{"formula": "LiRuIn₂", "sg": "Fm-3m", "xc": "PBEsol + Boltzmann transport", "remark": "the same calculation in r2SCAN missed its lab check", "electron mean free path at 295 K, as ρλ over the phonon-limited resistivity [nm]": 9.66, "current-weighted electron mean free path at 295 K [nm]": 10.5}
{"formula": "amorphous SiO₂ with 4.1 OH/nm²", "case": "HfCl4 adsorbed on a full inhibitor layer of butyl(dimethylamino)dimethylsilane (bound by SiMe2(nBu)(NMe2) + H* → SiC6H15* + C2H7N; 2.1 per nm²), A = 1.45 nm² per cell", "xc": "transition-state theory on optB88-vdW//r²SCAN+rVV10", "remark": "not checked against measurements; one patch of a glass that a learned potential made; the slab has a lower form; with estimated vibrations", "Arrhenius activation energy of molecular desorption (250 °C) [eV]": 0.89, "log10 of the rate constant of molecular desorption in s⁻¹ (150 °C)": 6.7, "log10 of the rate constant of molecular desorption in s⁻¹ (250 °C)": 8.7, "log10 of the rate constant of molecular desorption in s⁻¹ (350 °C)": 10.1}